{"formula": "TaAl3", "sg": "I4/mmm", "case": "D022 structure, in shear on (001) along [110], other stresses relaxed", "xc": "DFT-r2SCAN", "lowest phonon frequency at 14% shear strain (small-supercell wavevectors, translational modes excluded, negative if imaginary) [THz]": 2.59, "lowest phonon frequency at 17.5% shear strain (small-supercell wavevectors, translational modes excluded, negative if imaginary) [THz]": 1.99}
{"formula": "VSi₂", "sg": "P6₂22, no. 180", "case": "C40 structure, (0001)[011̄0] shear, all other stress components relaxed", "xc": "DFT-r2SCAN", "min. optical phonon freq. (Γ point, 21% shear strain, imaginary if < 0) [THz]": 1.60}
{"formula": "AlAs", "sg": "F4̄3m, no. 216", "case": "under [111] uniaxial compressive stress", "xc": "DFT-r2SCAN", "remark": "past the first instability in r2SCAN", "frequency of the softest non-translational phonon mode in a small supercell under 20% compressive strain (negative values denote imaginary modes) [THz]": -2.64}
{"formula": "LiTaO3", "sg": "R3c", "case": "LiNbO3-type structure, in biaxial tension in (0001), equal strains in the plane, free along its normal", "xc": "DFT-r2SCAN", "remark": "past the first instability in r2SCAN", "lowest vibrational frequency of a small supercell biaxially strained by 8% (rigid translations removed, imaginary shown as negative) [THz]": -1.81}
{"formula": "ZrN", "sg": "Fm-3m", "case": "in tension along [111], other stresses relaxed", "xc": "DFT-r2SCAN", "minimum phonon frequency over q-points commensurate with a small supercell at a tensile strain of 15% (excluding acoustic modes at Γ, imaginary given as negative) [THz]": 2.37, "minimum phonon frequency over q-points commensurate with a small supercell at a tensile strain of 17.5% (excluding acoustic modes at Γ, imaginary given as negative) [THz]": 1.63}
{"formula": "CuBe", "sg": "Pm-3m", "case": "in tension along [110], other stresses relaxed", "xc": "DFT-r2SCAN", "minimum phonon frequency over q-points commensurate with a small supercell at a tensile strain of 5% (excluding acoustic modes at Γ, imaginary given as negative) [THz]": 1.62}
{"formula": "SiC", "sg": "F-43m", "case": "in compression along [110], other stresses relaxed", "xc": "DFT-r2SCAN", "remark": "past the first instability in r2SCAN", "frequency of the softest non-translational phonon mode in a small supercell under 14% compressive strain (negative values denote imaginary modes) [THz]": 5.23, "frequency of the softest non-translational phonon mode in a small supercell under 16% compressive strain (negative values denote imaginary modes) [THz]": 3.12, "frequency of the softest non-translational phonon mode in a small supercell under 18% compressive strain (negative values denote imaginary modes) [THz]": -4.34, "frequency of the softest non-translational phonon mode in a small supercell under 20% compressive strain (negative values denote imaginary modes) [THz]": -7.31}
{"formula": "PtAl₂", "sg": "Fm3̄m, no. 225", "case": "CaF2-type, (111) biaxial tension, equal in-plane strains, zero out-of-plane normal stress", "xc": "DFT-r2SCAN", "lowest vibrational frequency of a small supercell biaxially strained by 6% (rigid translations removed, imaginary shown as negative) [THz]": 0.66}
{"formula": "GeTe", "sg": "R3m", "case": "polar rhombohedral structure, in uniaxial strain normal to (11-20), lateral lattice held", "xc": "DFT-r2SCAN", "minimum phonon frequency over q-points commensurate with a small supercell at a tensile strain of 3% (excluding acoustic modes at Γ, imaginary given as negative) [THz]": 1.51}
{"formula": "Ag", "sg": "Fm3̄m, no. 225", "case": "under [211] uniaxial tensile stress", "xc": "DFT-r2SCAN", "minimum phonon frequency over q-points commensurate with a small supercell at a tensile strain of 5% (excluding acoustic modes at Γ, imaginary given as negative) [THz]": 1.48, "minimum phonon frequency over q-points commensurate with a small supercell at a tensile strain of 7.5% (excluding acoustic modes at Γ, imaginary given as negative) [THz]": 1.15}
{"formula": "RhAl", "sg": "Pm3̄m, no. 221", "case": "under [111] uniaxial tensile stress", "xc": "DFT-r2SCAN", "minimum phonon frequency over q-points commensurate with a small supercell at a tensile strain of 10% (excluding acoustic modes at Γ, imaginary given as negative) [THz]": 3.13, "minimum phonon frequency over q-points commensurate with a small supercell at a tensile strain of 15% (excluding acoustic modes at Γ, imaginary given as negative) [THz]": 1.49}
{"formula": "ZnO", "sg": "P6₃mc, no. 186", "case": "wurtzite phase, under uniaxial compressive stress in the [101̄0] direction", "xc": "DFT-r2SCAN", "frequency of the softest non-translational phonon mode in a small supercell under 14% compressive strain (negative values denote imaginary modes) [THz]": 1.75}
{"formula": "MoSi₂", "sg": "P6₂22, no. 180", "case": "C40 structure, (0001)[1̄21̄0] shear, all other stress components relaxed", "xc": "DFT-r2SCAN", "remark": "treated as a metal, though r2SCAN gives it a small gap", "min. optical phonon freq. (Γ point, 19.8% shear strain, imaginary if < 0) [THz]": 3.67}
{"formula": "ZrO₂", "sg": "P2₁/c, no. 14", "case": "baddeleyite lattice, a < b < c, β = 99°, stretched along [100], other σij = 0", "xc": "DFT-r2SCAN", "minimum phonon frequency over q-points commensurate with a small supercell at a tensile strain of 11.9% (excluding acoustic modes at Γ, imaginary given as negative) [THz]": 1.24}
{"formula": "WC", "sg": "P6̄m2, no. 187", "case": "WC-type phase, under pure shear stress on (101̄1) along [1̄21̄0]", "xc": "DFT-r2SCAN", "lowest phonon frequency at 17.5% shear strain (small-supercell wavevectors, translational modes excluded, negative if imaginary) [THz]": 3.62}